HSE06 gives a boron substitutional on gallium (site 2 of 2) in Al1 Ga4 N5 in Imm2 (doped with 12.5% boron) a cell parameter a of 3.103 Å, a unit-cell parameter b of 15.52 Å, a c-axis length of 4.366 Å, a mean dopant-site bond length (CN = 4) of 1.646 Å and a relative change in volume per atom of -5.897 %.
PBEsol predicts that a platinum substitutional on ruthenium in Ru1 Ta2 in P-3m1 (1 out of 12) has an average DOS within approximately ±0.4 eV of the Fermi level of 0.610 states/eV per atom.
SCAN+rVV10 gives a boron substitutional on carbon (next to 1 Si, 2 Ti and 1 W) in C4 Si1 Ti2 W1 in Pm (1 out of 16) (remark: doubtful: it includes the strain energy of another functional's geometry) an energy of substitution of 1.24 eV.
PBEsol gives the (100) Cl1 Fe1 O2 Sr1 surface in C2/m (thickness t = 9.5 Å) (remark: not the ground state) a vacuum work function of 4.61 eV.
PBEsol+SOC predicts that B1 Co6 Ta2 in Fm-3m has a net magnetization of 0.08 μ_B/atom.
PBEsol predicts that a neutral vanadium vacancy in O6 Ti2 V1 in P4_2/mnm (36-site supercell, all Δμ = 0 relative to the elemental phases) has a defect formation enthalpy ΔHf of 7.52 eV.
r²SCAN+D3(BJ) predicts that Na substituting for Al in MgAl2O4 in Cmcm (1 in 12) has a M_tot per cell of 2 μ_B and a highest spin moment of any atom of 0.523 μ_B.
r2SCAN gives the (100) Al3 Ga2 P5 surface in C2 (thickness t = 4.3 Å) a surface energy γ of 1.24 J m⁻².
r2SCAN predicts that the (010) In2 Mo1 O8 Te1 surface in Cmmm (thickness t = 10.4 Å) has an ionisation energy of 5.46 eV.
SevenNet-0 (machine-learned potential) gives Cu substituting for Sn in Pb6Sn2S7Se in Pmmm (1 in 4) (remark: doubtful: the cell's symmetry or starting geometry may have kept it from a lower structure) an energy of substitution of 1.08 eV.
r²SCAN+SOC predicts that Bi1 Pd14 Zr1 in P4/mmm has an average DOS within approximately ±0.4 eV of the Fermi level of 0.934 states/eV per atom.
LDA predicts that In substituting for Y (next to 2 B and 4 Se) in Y5BSe4 in I4/m (1 in 15) has an average DOS within approximately ±0.4 eV of the Fermi level of 0.389 states/eV per atom.
PBEsol gives a lead substitutional on magnesium in Mg1 P1 Pt5 in P4/mmm (1 out of 4) an energy of substitution of 2.20 eV.
HSE06 predicts that Al5 As2 P3 in C2 has a cell parameter a of 12.42 Å, a unit-cell parameter b of 5.557 Å and a c-axis length of 8.783 Å.
PBEsol predicts that the (10-10) Co3 Sc2 Si1 surface in P6_3/mmc (thickness t = 8.6 Å) has a mean nearest-neighbour distance of 2.438 Å, an extent of the slab's atomic coordinates along the surface normal of 7.226 Å and a minimum nearest-neighbour distance of 2.310 Å.
LDA predicts that Rh substituting for Co in Cr2Co in I4/mmm (1 in 9) (remark: doubtful: it includes the strain energy of another functional's geometry) has an energy of substitution of 0.39 eV.
SOGGA gives the (11-20) Fe1 Ir2 Pd1 surface in R3m (thickness t = 8.1 Å) a vacuum work function of 4.72 eV.
HSE06 predicts that a carbon substitutional on oxygen (next to 1 Cu) in Cu1 O3 Sr2 in Immm (1 out of 15) (remark: doubtful: it includes the strain energy of another functional's geometry) has an energy of substitution of 7.93 eV.
HSE06 predicts that Cu2 O4 Sn1 Zn1 in C2/m has a calculated widest DOS gap near the Fermi level EF of 1.805 eV and a calculated occupied-unoccupied gap of 1.805 eV.
HSE06 gives a carbon substitutional on oxygen (5-fold site) in orthorhombic Cd2SnO4 (1 out of 16) an energy of substitution of 7.59 eV.
HSE06 predicts that Ca5 Cd1 Cu2 in I4/mcm has an average DOS within approximately ±0.4 eV of the Fermi level of 0.552 states/eV per atom.
HSE06 gives Pt1 Ru5 in P-6m2 an average DOS within approximately ±0.2 eV of the Fermi level of 0.739 states/eV per atom.
PBEsol gives RuRh2Pt in P4mm a bulk modulus B0 of 302 GPa.
LDA gives the (010) surface of VWAsP in Pmn21 (17.1 Å film) (remark: doubtful: it includes the strain energy of another functional's geometry) a surface energy γ of 2.44 J m⁻².
HSE06 predicts that As2 Sn2 Sr1 in R-3m has a calculated widest DOS gap near the Fermi level EF of 0.249 eV and a calculated occupied-unoccupied gap of 0.249 eV.
PBEsol predicts that the (010) Ca1 P2 Sr1 Zn1 surface in Cmc2_1 (thickness t = 8.0 Å) has an ionisation energy of 2.53 eV.
LDA+U predicts that YNiF5 in C2/c (remark: not the ground state; doubtful) has an electron band mass of 3.71 m_0.
r²SCAN+rVV10 gives a neutral oxygen vacancy (site 1 of 3) in O6 Pb1 Sr2 Ti1 in P2_1/c (40-site supercell, all Δμ = 0 relative to the elemental phases) a defect formation enthalpy ΔHf of 2.63 eV.
HSE06 gives Nb1 Si6 Ti2 in C222 an average DOS within approximately ±0.2 eV of the Fermi level of 0.238 states/eV per atom.
PBEsol predicts that a (110) film of PdNiCu4 (about 9 Å thick, with Ag for the outermost Cu) has a mean nearest-neighbour distance of 2.456 Å, a thickness excluding van der Waals radii of 8.076 Å and a shortest interatomic distance between a substituted site and the remainder of the film of 2.453 Å.
r2SCAN predicts that Na substituting for V in A15 V3Pd in Pm-3n (1 in 24) has an average DOS within approximately ±0.4 eV of the Fermi level of 1.145 states/eV per atom.
r²SCAN+D3(BJ) predicts that the (110) surface of TaPt in P4/nmm (11.8 Å film) has a vacuum work function of 4.78 eV.